Computed values

Compound, Functional, Remark, Segregation energy relative to the most stable site in bulk Mo (negative = favourable) [eV]
W diffusion along the bcc Mo Σ3[1-10](111) STGB, GGA-PBEsol, the same calculation in r2SCAN missed its lab check, 0.00